Task: estimate the r2SCAN+rVV10 result for a Cd-for-In substitution (site 5 of 6) in Al2In6P5Sb3 (space group Pm) (on 1 of 12 sublattice sites).
Answer: energy of substitution 0.36 eV

Task: estimate the PBEsol result for a Sr-for-Ba substitution in PdBaTe (space group P63/mmc) (on 1 of 8 sublattice sites).
Answer: energy of substitution 0.21 eV

Q: What does MACE-MPA-0 (machine-learned potential) give for a Li-for-Pd substitution in Al2Pd (space group Fm-3m) (on 1 of 8 sublattice sites)?
A: The energy of substitution is 2.59 eV.

Task: estimate the LDA result for a Ge-for-Sb substitution (site 2 of 2) in KRbSb2S4 (space group C2) (on 1 of 8 sublattice sites) (remark: doubtful: it includes the strain energy of another functional's geometry).
Answer: energy of substitution 0.60 eV

Task: estimate the HSE06 result for a W-for-vanadium substitution in L12 Co3V (on 1 of 8 sublattice sites).
Answer: energy of substitution 0.82 eV

Q: What does rev-vdW-DF2 give for a Cd-for-Cu substitution (next to 4 Cu, 2 Fe and 8 Hf) in Cu3FeHf4 (space group Pmmm) (on 1 of 12 sublattice sites) (remark: doubtful: it includes the strain energy of another functional's geometry)?
A: The energy of substitution is 0.90 eV.

Task: estimate the PBEsol result for a Ga-for-Cu substitution (next to 2 Ag, 6 Cu and 4 Pd) in Cu5AgPd2 (space group I4/mmm) (on 1 of 20 sublattice sites).
Answer: energy of substitution -1.23 eV

Q: What does HSE06 give for Sn substituting for Ta (site 2 of 2) in Ta3Ti2VC6 (space group P-1) (1 in 6)?
A: The energy of substitution is 6.67 eV.

Task: estimate the TPSS result for a Mg-for-Ti substitution in PdTiSi (space group Pnma) (on 1 of 8 sublattice sites) (remark: doubtful: it includes the strain energy of another functional's geometry).
Answer: energy of substitution 1.44 eV

Task: estimate the MACE-MPA-0 (machine-learned potential) result for P substituting for Se (site 1 of 2) in BaGa2Se4 (space group Cccm) (1 in 16).
Answer: energy of substitution 1.79 eV

Task: estimate the HSE06 result for Cd substituting for Cu (site 2 of 4) in Pd2AuCu9 (space group P4/mmm) (1 in 36) (remark: doubtful: it includes the strain energy of another functional's geometry).
Answer: energy of substitution -0.33 eV

Task: estimate the r2SCAN+D3(BJ)-ATM+SOC result for In substituting for Au in Hf2AuN (space group P63/mmc) (1 in 8) (remark: doubtful: it includes the strain energy of another functional's geometry).
Answer: energy of substitution 0.23 eV

Task: estimate the r2SCAN+D3(BJ) result for Cl substituting for S (site 2 of 8) in ZrTi2SnS8 (space group P3m1) (1 in 24).
Answer: energy of substitution -0.40 eV

Q: What does PBEsol give for a Li-for-Pd substitution (site 1 of 3) in ZnPd4Sr2P3 (space group C222) (on 1 of 12 sublattice sites)?
A: The energy of substitution is -0.10 eV.

Q: What does BEEF-vdW give for a Pt-for-Ni substitution (5-fold site) in Ni2ScGe3 (space group Fmmm) (on 1 of 8 sublattice sites) (remark: doubtful: it includes the strain energy of another functional's geometry)?
A: The energy of substitution is 0.01 eV.

Q: What does MACE-MPA-0 (machine-learned potential) give for a Nb-for-Ti substitution (site 2 of 2) in Ti3Ta5C8 (space group C222) (on 1 of 6 sublattice sites)?
A: The energy of substitution is 0.92 eV.

Task: estimate the PET-OMat-S (machine-learned potential) result for an Au-for-Ir substitution in Ir2TaZr (space group P4/mmm) (on 1 of 16 sublattice sites).
Answer: energy of substitution 1.09 eV

Task: estimate the r2SCAN result for a Pb-for-Sn substitution in cubic SnO2 (space group Pa-3) (on 1 of 8 sublattice sites).
Answer: energy of substitution 2.64 eV

Q: What does SCAN+rVV10 give for a Pb-for-Sb substitution in VTi6Sb2 (space group P-62m) (on 1 of 6 sublattice sites)?
A: The energy of substitution is 0.94 eV.

Q: What does HSE06 give for Ga substituting for Zn in Cu4Zn3 (space group R-3) (1 in 12)?
A: The energy of substitution is -0.17 eV.

Q: What does PET-MAD-S 1.6 (machine-learned potential) give for an In-for-Sn substitution (site 1 of 2) in Sn2ReMoS8 (space group P1) (on 1 of 6 sublattice sites) (remark: doubtful: it includes the strain energy of another functional's geometry)?
A: The energy of substitution is -0.28 eV.

Q: What does mBEEF give for a Ru-for-Ir substitution in AlIrF6 (space group R-3) (on 1 of 4 sublattice sites) (remark: doubtful: it includes the strain energy of another functional's geometry)?
A: The energy of substitution is -2.00 eV.

Q: What does vdW-DF-cx give for a P-for-Se substitution (site 2 of 2) in BiSc4AsSe2 (space group P2/m) (on 1 of 8 sublattice sites) (remark: doubtful: it includes the strain energy of another functional's geometry)?
A: The energy of substitution is -0.13 eV.

Task: estimate the WC result for a Mn-for-Rh substitution (site 1 of 2) in CoRh5La8 (space group I-4) (on 1 of 10 sublattice sites) (remark: doubtful: it includes the strain energy of another functional's geometry).
Answer: energy of substitution 3.01 eV